Calculated properties

We ran MACE-MPA-0 (machine-learned potential) on CuZr3N (space group Pmmm, No. 47) and found that its formation energy per atom is -0.6 eV atom⁻¹.

When ZrTiTa2Mo6 (space group Amm2, No. 38) is calculated with WC, the density of states N(E) averaged over approximately EF ± 0.4 eV is 0.870 states/eV per atom.

We ran r2SCAN meta-GGA on PbZn4SeTe4 (space group R3m, No. 160) and found that its formation energy per atom is -0.5 eV atom⁻¹.

We ran SevenNet-l3i5 (machine-learned potential) on BeZnB (space group F-43m, No. 216) (remark: without LO-TO splitting) and found that its top zone-centre optical mode is 528 cm-1.